First-principles data

cubic cobalt disilicide (space group Fm-3m), random substitution of cobalt by fluorine, Co-site fraction 17%, overall site fraction 5.8/100, no phonons, direction-averaged
functional: PBEsol + Kubo-Greenwood
remark: many defects may have changed form on relaxing; not fully relaxed
residual resistivity: 177 μΩ cm
residual resistivity per defect concentration: 31 μΩ cm per % of sites

substrate-free brookite-type TiO₂ film ((010) orientation, 6 cation layers), hkl in the 9.2 × 5.4 × 5.1 Å cell setting, 2 H₂O/47 Å² adsorbed on each face
functional: r2SCAN+rVV10
remark: the same calculation in HSE06 missed its lab check; sensitive to the arrangement of H; the k-mesh can miss a band edge
ionisation energy (from the bulk band edge, mean of both faces): 7.11 eV

m-zirconia, Cᵢ, net magnetization 0 μB (q = +4), 1 μB (q = +3), metastable geometry for q = +4
functional: HSE06
remark: one charge is never the lowest (negative U); other motions may carry the capture; such barriers missed their lab check, and real ones can be far lower
Marcus capture barrier (electron capture at charge +4): 0.02 eV

cubic zirconium nitride (space group Fm-3m), Fe_Zr
functional: RPBE on r2SCAN geometries
remark: not checked against measurements
solution energy (against bulk Fe and bulk Zr): 3.52 eV

α-cristobalite SiO2(101) with 4.9 single silanols per nm², band of the O-H stretch of hydrogen-bonded OH bonded to Si (one mode per cell) at the reacting site after the step O-HfBr3* + NH3 → O-HfBr2(NH2)* + HBr (earlier: HfBr4 binds at O-H and loses Br as HBr), 1.6 nm² cell
functional: r2SCAN+rVV10
remark: such values missed their lab check in r2SCAN+rVV10; the product may have lower forms
harmonic wavenumber: 3120 cm-1
harmonic wavenumber with D in place of H: 2280 cm-1

isolated Ti adatom on strained Co(0001) (in-plane ε_xx = ε_yy = −1.5%)
functional: transition-state theory on RPBE
remark: not checked against measurements
rate per path of hopping in the easiest direction (25 °C): 3.6e+09 s⁻¹
rate per path of hopping in the easiest direction (100 °C): 1.4e+10 s⁻¹
rate per path of hopping in the easiest direction (250 °C): 6.2e+10 s⁻¹

clean Cu(111), C atom (in CH3; bonded to 3 H, and to 3 Cu of the surface) of the adsorbed product of the step NMe2* → NMe* + CH3* (earlier: NMe2 is adsorbed alone), θ = 1.14 nm⁻²
functional: RPBE ΔSCF on r2SCAN+rVV10 geometries
remark: its lab check passed, but had no case like this; the product may have lower forms
core-level C 1s binding energy (from the Fermi level, calibrated to one measured line): 283.78 eV

subsurface N interstitial at the Si-terminated NbSi₂(10-12) surface, most favorable subsurface site in the 2.15–4.3 Å depth range for the most weakly adsorbed atom at a coverage of 9.8 N atoms per nm² (10 per supercell), the rest left on the surface
functional: BEEF-vdW on rescaled rev-vdW-DF2 geometries
remark: the same calculation in rev-vdW-DF2 missed its lab check on pure metals; the layer reconstructs the surface, and other reconstructions may be lower
energy relative to N on the surface: 1.14 eV

reaction Ti(N(CH3)2)Cl* → TiCl* + N(CH3)2* on N/Ti-terminated TiN(100)
functional: harmonic transition-state theory on RPBE//rev-vdW-DF2
remark: an earlier saddle may be higher
log10 of the forward rate constant in s⁻¹ (200 °C): -4.1
log10 of the forward rate constant in s⁻¹ (300 °C): -1.0
log10 of the forward rate constant in s⁻¹ (400 °C): 1.1
log10 of the backward rate constant in s⁻¹ (300 °C, per site at unit coverages): 10.7

wurtzite AlN (space group P63mc), O on N's site next to Ti on Al's site, charge 0, spin 1, about Cs symmetry, nucleus: Ti with 3 N at 2.06 to 2.14 Å and 1 O at 2.16 Å, part of the defect and with the most spin
functional: r2SCAN on HSE06 geometries
remark: transition-metal guests' couplings missed their lab check; much of the isotropic part may be the PAW potential's error; the orbital term is left out, and may be large; in a test radical the isotropic part was over 25% off the all-electron value
isotropic ⁴⁷Ti hyperfine coupling a: 14.4 MHz

Nb_2 supported on hydroxylated α-Al₂O₃ (0001) with 15.3 bridging OH/nm², unreacted adsorbed state
functional: r2SCAN+rVV10
remark: this method missed its lab check; may include a change of the surface itself; rests on an intact structure that is metastable against reacting with the surface
energy of the heaped or upright form less the flat-lying form: 0.41 eV

clean m-HfO₂(-111), surface Hf atom (bonded to 6 O, and to F of the adsorbate; 1.3 Å below the adsorbate-free surface's top heavy atom) beside reacted SiMe3F (split into C3H9Si (on O) and F (on Hf)), θ = 0.76 nm⁻²
functional: r2SCAN on r2SCAN+rVV10 geometries
remark: other products may be lower
Bader charge of Hf (ground state): 2.67 e
Bader charge of Hf (with the core hole, counting its charge): 2.82 e

Ga-Zn-O in the amorphous phase (Ga:Zn at. ratio 1:1), O atom (bonded to 2 Ga and 1 Zn; 3.25 Å from the defect) at interstitial H (charge -1; as a hydroxyl; nearest metals Zn at 2.2 Å, Zn at 2.3 Å, Zn at 2.4 Å, Zn at 2.5 Å and Zn at 2.8 Å)
functional: HSE06 on r2SCAN geometries
remark: such values missed their lab check; a learned potential made the glass; metals trap two of the electrons; includes a lasting rearrangement of the glass
quadrupole coupling C_Q of ¹⁷O: 6.09 MHz

InF3(01-12), ligand transfer F* + Ga(NMe2)3 → NMe2* + GaF(NMe2)2, which hands NMe2 to a top In atom (originally bonded to 6 F), 1.17 nm² cell
functional: RPBE//r2SCAN+rVV10
remark: r2SCAN+rVV10 missed its lab check on barriers; a higher saddle may lie on the way; a lower path may exist; the saddle may be that of another motion
activation barrier (from the adsorbed state): 1.24 eV
transition-state energy (relative to the separated reactants): 0.23 eV

Al₃Sc(111) / TaN(0001) (WC type, N-terminated) coincidence interface containing interstitial C, one solute atom per 0.87 nm², with TaN strained -1.6% and -1.6% to fit a 1:4 surface-cell match at 0° rotation
functional: r²SCAN
remark: this method missed its lab check; an idealized interface, with no sites tried inside the TaN; the conductor would break within itself first; the fracture surfaces are metastable
Rice-Wang change in the work of separation per solute atom (negative if embrittling) (solute on the TaN fracture surface): 0.03 eV
change in the work of separation per area (solute on the TaN fracture surface): 0.01 J/m²

reaction Ru(cymene)(tmm)* → Ru(tmm)* + cymene* on Ru(0001) precovered with 10.1 H per nm², 1.59 nm² cell, cymene: p-cymene, tmm: trimethylenemethane
functional: rev-vdW-DF2
remark: this method missed its lab check on clean surfaces' barriers; the search may have missed a lower arrangement of the layer; DFT didn't follow the whole path
activation barrier from the adsorbed reactant: 1.05 eV

HfSiO4 (space group I41/amd), Sn on Hf's site, net spin 1 μB at charge +1 and 0 μB at charge 0
functional: HISS
remark: from an extrapolated curve; such barriers missed their lab check, and real ones can be far lower
Marcus capture barrier (hole capture at charge 0): 0.17 eV

C-doped InSb (F-43m, 4.5×10²⁰ cm⁻³, 3.12% of Sb sites substituted), ordered doping with neutral centers, lattice parameters constrained to undoped r2SCAN+rVV10 values, excluding spin-orbit coupling
functional: LAK on r2SCAN geometries
remark: the same calculation in HSE06 missed its lab check
rise of the absorption edge (undoped host with as many holes in rigid bands): 0.399 eV
optical effective mass (undoped host with as many holes in rigid bands): 0.380 m_e
unscreened plasma energy (undoped host with as many holes in rigid bands): 1.28 eV

amorphous Si₃N₄ with surface densities of 4.3 F per nm² and 4.3 NH per nm², surface Si atom (bonded to 4 N, and to O of the adsorbate; 1.6 Å below the adsorbate-free surface's top heavy atom) beside intact adsorbed MeOH, θ = 0.86 nm⁻²
functional: r2SCAN ΔSCF on r2SCAN+rVV10 geometries
remark: its lab check passed, but had no case like this; one small patch, and a learned potential made the glass; the surface is metastable, as it has a lower form
core-level Si 2p3/2 binding energy (from the vacuum level of the adsorbate-free surface, calibrated to one measured line): 107.14 eV
core-level Si 2p3/2 binding-energy shift (relative to the substrate's own line): 0.12 eV
initial-state part of the Si 2p3/2 shift (relative to the substrate's own line): 0.07 eV
final-state (screening) part of the Si 2p3/2 shift (relative to the substrate's own line): 0.05 eV

a shorted capacitor of tetragonal (P4mm) PbTiO3 (001) between Ag(001) electrodes, 16 cation planes thick, ending in TiO2 below and PbO above, fcc Ag strained to fit the film, abrupt single-domain model, polarized toward the top interface, reached by spontaneous reversal from the opposite polarity
functional: TASK on r2SCAN+rVV10 geometries
remark: the same calculation in HSE06 missed its lab check; the electrode is strained by up to 5.0%; sensitive to the k-mesh; a band edge is near the Fermi level in r2SCAN+rVV10, so carriers may spill into the film
electron barrier (interface that the polarization points away from): 1.23 eV
electron barrier (interface that the polarization points toward): 0.16 eV
hole barrier (interface that the polarization points away from): 1.27 eV
hole barrier (interface that the polarization points toward): 2.34 eV

Ge(100)-(2×1) with two H atoms per dimer, one at each end, N atom (in C8H24N4Ta; bonded to 2 C and Ta; N-C 1.45 Å, N-Ta 1.95 Å) of the adsorbed product of the step Ge-H* + Ta(NMe2)5 → Ge-Ta(NMe2)4* + HNMe2, θ = 0.78 nm⁻²
functional: r2SCAN ΔSCF on r2SCAN+rVV10 geometries
remark: its lab check passed, but had no case like this; the product may have lower forms; less sure, as electrons probably drifted into a level that the hole pulls down
core-level N 1s binding energy (from the vacuum level of the adsorbate-free surface, calibrated to one measured line): 403.63 eV

Sr,Ta-codoped polar orthorhombic ZrO₂ (Pca2₁) with 6.25% Sr and 12.5% Ta on the cation sites, at zero stress, single quasirandom Zr₂₆Ta₄Sr₂O₆₄ supercell without domain walls, tensor axes: 1 long axis, 3 along P (P = 0 in fluorite)
functional: r²SCAN
remark: not checked against measurements
elastic constant C44: 75 GPa
elastic constant C55: 61 GPa
elastic constant C66: 98 GPa

CHCCO* dissociation into CHC* and CO* on Rh(100)
functional: optB88-vdW//rev-vdW-DF2
remark: not checked against measurements
reaction energy (each species adsorbed separately): -0.93 eV

In₂O₃(111) (bixbyite, Ia-3, fluorinated surface, 3.4 F/nm²), ligand transfer F* + SnCl4 → Cl* + SnFCl3, which hands Cl to a top In atom (originally bonded to 3 O and 3 F), lateral cell area of 1.78 nm²
functional: r2SCAN+rVV10
zero-point correction to the transition-state energy (relative to the separated reactants): 0.04 eV
zero-point correction to the reaction energy (from the separated reactants to the separated products): 0.01 eV

Mo diffusion along the Σ3 (112)[1-10] symmetric tilt grain boundary in bcc W
functional: PBEsol
remark: the same calculation in r2SCAN missed its lab check
activation energy including any defect formation (along [1-10]): 4.68 eV
activation energy including any defect formation (along [11-1]): 4.43 eV
activation energy in the easiest direction minus the bulk's: -0.67 eV
activation energy in the easiest direction minus the bulk's, plus the segregation energy: -0.71 eV

interstitial H near the HfO₂/Ga-terminated GaAs(001) interface, 5.4 Å into the GaAs from interface 2, the lower cation-terminated (001) face of GaAs against HfO2, bonded to 1 As + 1 Ga at charge +1, bonded to 1 Ga at charge -1
functional: TASK
remark: one site in one model; shallow levels aren't counted; its depth differs with its charge
stable charge with the Fermi level at the VBM of GaAs: 1 e
stable charge with the Fermi level at the CBM of GaAs: -1 e

wurtzite ZnO (space group P63mc), Na on Zn's site next to Si on Zn's site, charge +1, C1 symmetry, local vibrational mode: the 3rd highest of 4
functional: r²SCAN
share of the mode's kinetic energy (on the defect's Si): 0.44
share of the mode's kinetic energy (on an O 1.67 Å from the defect's Si, the highest in share of 3 such): 0.30
share of the mode's kinetic energy (on an O 1.67 Å from the defect's Si, the 2nd highest in share of 3 such): 0.19
share of the mode's kinetic energy (on an O 1.67 Å from the defect's Si, the 3rd highest in share of 3 such): 0.04
angle of the motion from the c axis (for the defect's Si): 25 degrees

indium and yttrium co-doped zinc blende AlN, 4.17 at.% In and 4.17 at.% Y on the cation sublattice, zero stress, one Al₄₄In₂Y₂N₄₈ special quasirandom structure (SQS)
functional: LDA
remark: the same calculation in HSE06 missed its lab check
theoretical band gap (counting any defect levels): 3.03 eV

Zn-doped 3C-SiC (F-43m, 7.6×10²⁰ cm⁻³, 1.56% of C sites substituted), periodic neutral impurities, r2SCAN lattice of the undoped host, spin-orbit coupling neglected
functional: LAK on r2SCAN geometries
remark: not checked against measurements; one dopant per cell can't show mixed charge states
number of free carriers per dopant in the host's bands: 0.00

amorphous InGaZnO_x (In/Ga/Zn molar ratio 1/2/1), O atom (bonded to 1 In and 2 Ga; to 1 In, 2 Ga and 1 Zn without the defect; 2.68 Å from the defect) at an O vacancy (charge 0; the missing O was bonded to 2 In, 1 Ga and 1 Zn; nearest metals Zn at 1.7 Å, In at 2.1 Å, In at 2.1 Å, Ga at 2.5 Å and In at 3.3 Å)
functional: r²SCAN
remark: such values missed their lab check; a learned potential made the glass
quadrupole coupling C_Q of ¹⁷O: 3.83 MHz
field-gradient asymmetry η: 0.86

hexagonal pentatitanium trisilicide (space group P6₃/mcm), diffusion of interstitial nitrogen, ∥ [001], fastest axis
functional: r2SCAN + harmonic transition-state theory
remark: not checked against measurements
log10 of the diffusivity in m²/s (100 °C): -48.8
log10 of the diffusivity in m²/s (400 °C): -29.9
log10 of the diffusivity in m²/s (800 °C): -21.1
activation energy of diffusion (Arrhenius slope at 400 °C): 3.15 eV
log10 of the diffusion prefactor D0 in m²/s (400 °C): -6.3

clean Si(111)-2×2 with adatoms, reaction SbCl3(g) → SbCl2* + Cl* (dissociative adsorption; SbCl2 goes to the Si rest atom and Cl to the Si adatom) at an adatom and the nearest rest atom (bare Si and bare Si), 1.54 nm² cell
functional: r2SCAN+rVV10
remark: other bonds change too
zero-point correction to the reaction energy (from the separated reactants to the product): 0.01 eV